Within DD-RSH-CAM, the Na_i defect in alpha-Al2O3 (remark: a lower state may be missing; the host's gap may be too wide; this method missed its lab check) is found to have a transition level above valence band (+1/0) of 9.82 eV and a transition level below conduction band (+1/0) of 0.16 eV.
The As_Sr defect in cubic perovskite SrTiO3 (under the most favourable growth conditions for the dopant, Δμ_As = 0 eV and Δμ_Sr = -5.09 eV relative to the elemental phases) was studied in r2SCAN with HSE06 band edges (remark: not checked against measurements), where its formation energy with Fermi level at valence band top (charge +1) equals -1.79 eV and its formation energy with Fermi level in mid gap equals -0.12 eV.
Within transition-state theory on HSE06-D3(BJ)//r2SCAN+rVV10, the etch step (*CH2)2(*O)SiF + HCl(g) → (*CH2)(*O)SiClF + *CH3 (HCl breaking the Si-C back bond; CH2 in place of two of the site's O neighbours) on α-cristobalite SiO2(101) with 4.9 Q3 silanols per nm² (in-plane supercell area: 1.63 nm2) (remark: r2SCAN+rVV10 missed its lab check on barriers) is found to have a log10 of the rate of crossing the barrier in s⁻¹ (from the gas at 1 Torr, per free site, 25 °C) of -25.2, a log10 of the rate of crossing the barrier in s⁻¹ (from the gas at 1 Torr, per free site, 250 °C) of -13.4, a log10 of the rate of crossing the barrier in s⁻¹ (from the gas at 1 Torr, per free site, 600 °C) of -7.1, a log10 of the rate constant of crossing the barrier in s⁻¹ (from the adsorbed state, 25 °C) of -23.3, a log10 of the rate constant of crossing the barrier in s⁻¹ (from the adsorbed state, 250 °C) of -8.2 and a log10 of the rate constant of crossing the barrier in s⁻¹ (from the adsorbed state, 600 °C) of -0.2.
Within r2SCAN with half a core hole, an O atom (neighbours Ga at 2.05 Å (which has 6 O), In at 2.11 Å (6 O), In at 2.15 Å (3 O), In at 2.25 Å (5 O); 2.14 Å from the defect) at an O vacancy (charge 0; the missing O was bonded to 3 In and 1 Ga; nearest metals In at 1.7 Å, In at 2.2 Å, Ga at 2.2 Å, In at 2.3 Å and Ga at 3.5 Å) in amorphous InGaZnO4 (1 eV broadening, energy scale calibrated to ZnO's measured peak) (remark: not checked against measurements; a learned potential made the glass; it may ionize in a larger cell) is found to have a peak cross-section of the O K-edge absorption (1st of 2 peaks) of 1.20 Mb and a peak cross-section of the O K-edge absorption (2nd of 2 peaks) of 0.75 Mb.
Si-terminated TiSi(210) (lattice constants b < c < a) with adsorbed SiBr3CH3 was studied in r2SCAN+rVV10//rev-vdW-DF2 (remark: the same calculation in rev-vdW-DF2 missed its lab check), where its adsorption energy (negative if bound) equals -0.77 eV and its formation energy (against CH4(g), SiH4(g), HBr(g) and H2(g)) equals -3.13 eV.
Within RPBE, the Co_Ir defect in fcc Ir is found to have a local moment on the solute of 1.6 μB and a change in the total moment from the defect of 2.0 μB.
A Cl atom (bonded to Si, and to Ni of the surface) of intact adsorbed SiH3Cl on bare NiSi(010), in the setting Pnma, whose b is the shortest axis (coverage 0.89 per nm²) was studied in r2SCAN ΔSCF on r2SCAN+rVV10 geometries (remark: not checked against measurements; the thin slab distorts; the surface is metastable, as it has a lower form; partly dissociated, with a bond stretched by over 18%; at best metastable, as a reacted form is lower), where its core-level Cl 2p3/2 binding-energy shift (relative to Cl bonded to Si in gaseous SiH3Cl, after adding the adsorbate-free surface's work function) equals -3.45 eV, its initial-state part of the Cl 2p3/2 shift (relative to Cl bonded to Si in gaseous SiH3Cl, after adding the adsorbate-free surface's work function) equals -0.23 eV and its final-state (screening) part of the Cl 2p3/2 shift (relative to Cl bonded to Si in gaseous SiH3Cl, after adding the adsorbate-free surface's work function) equals -3.22 eV.
Within detailed balance with unit sticking on r2SCAN+rVV10//rev-vdW-DF2, adsorbed HN(CH3)2 on ε-TaN(10-11) (N termination) (remark: the same calculation in rev-vdW-DF2 missed its lab check on binding energies) is found to have a log10 of the desorption rate constant in s⁻¹ (200 °C) of -4.4, a log10 of the desorption rate constant in s⁻¹ (300 °C) of -0.7 and a log10 of the desorption rate constant in s⁻¹ (400 °C) of 1.8.
Within r2SCAN on HSE06 geometries, the Al_Si-B_Si complex in diamond cubic Si (Fd-3m, #227) (charge -1, spin 1/2, about C3v symmetry, nucleus: Si with 4 Si at 2.36 to 2.37 Å, 6.11 Å from the atom with the most spin, mean of 3 alike) (remark: probably depends on the cell's size; the isotropic part lacks core polarization) is found to have an isotropic ²⁹Si hyperfine coupling a of -5.08 MHz and an axial ²⁹Si hyperfine coupling b (A∥ = a + 2b) of -2.66 MHz.
the reaction MoO((CH3)3CN)* → Mo((CH3)3CN)* + O* on Mo(110) was studied in r2SCAN+rVV10//rev-vdW-DF2 (remark: the same calculation in rev-vdW-DF2 missed its lab check; a ligand is bound by another atom than usual; the saddle has no imaginary mode on a rigid slab; the barrier may be too low, as DFT didn't follow the whole path; an earlier saddle may be higher), where its activation barrier from the adsorbed reactant equals 0.48 eV.
missing O atom with H added, near the boundary of amorphous HfO2 on amorphous In2O3 (within non-crystalline HfO2, 0.0 Å from interface no. 1) was studied in r²SCAN (remark: one site in one model; the passivant doesn't stay bonded at the defect; its depth differs with its charge; this method missed its lab check), where its O-H bond length (charge state +3) equals 0.995 Å, its harmonic O-H stretch wavenumber (charge state +3) equals 3100 cm-1, its anharmonic O-H stretch wavenumber (charge state +3) equals 2685 cm-1, its harmonic O-D stretch wavenumber (charge state +3) equals 2257 cm-1 and its anharmonic O-D stretch wavenumber (charge state +3) equals 2045 cm-1.
Within r2SCAN on r2SCAN+rVV10 geometries, a surface Ti atom (bonded to 5 Si, and to O of the adsorbate; level with the adsorbate-free surface's top heavy atom) beside reacted O2 (split into 2 × O (on Si and Ti)) on clean C54 TiSi2(001) surface (adsorbed at a surface density of 0.64 × 10¹⁴ per cm²) (remark: the thin slab distorts; the surface is metastable, as it has a lower form; other products may be lower) is found to have a Bader charge of Ti (ground state) of 1.45 e and a Bader charge of Ti (with the core hole, counting its charge) of 1.05 e.
hcp Ru(10-10) / 6.9 F atoms nm⁻² / hcp Ru(10-10) (stack given from the bottom upwards, close-packed rows aligned) was studied in PBEsol (remark: the same calculation in r2SCAN missed its lab check; an idealized interface; a lower structure may exist), where its work of separation (at the weakest cut) equals 3.37 J/m².
Within ωB97M-V//ωB97X-D3(BJ), gaseous Ta(NtBu)Cl (name: (tert-butylimido)chlorotantalum) (remark: spin-contaminated) is found to have a change in the cation's energy on relaxing from the neutral's geometry of -0.22 eV and a change in the anion's energy on relaxing from the neutral's geometry of -0.38 eV.
the reaction RhCp(CO)2* → Rh(CO)2* + (Cp)* on Rh(111) precovered with 3.8 NH per nm² (periodic surface cell of 1.57 square nanometres) was studied in optB88-vdW//rev-vdW-DF2 (remark: the same calculation in rev-vdW-DF2 missed its lab check on clean surfaces' barriers; DFT didn't follow the whole path; the clean surface's value is doubtful; it binds differently on the clean surface), where its energy of the transition state less that on the clean surface, both relative to the gas equals 0.39 eV.
iPr-dad adsorbed on Co/Si-terminated CoSi2(110) (iPr-dad: 1,4-diisopropyl-1,4-diazabutadiene) was studied in rev-vdW-DF2 (remark: this method missed its lab check on binding energies), where its harmonic free energy of adsorption at 10 Pa (200 °C) equals -1.07 eV, its harmonic free energy of adsorption at 10 Pa (300 °C) equals -0.74 eV and its harmonic free energy of adsorption at 10 Pa (400 °C) equals -0.42 eV.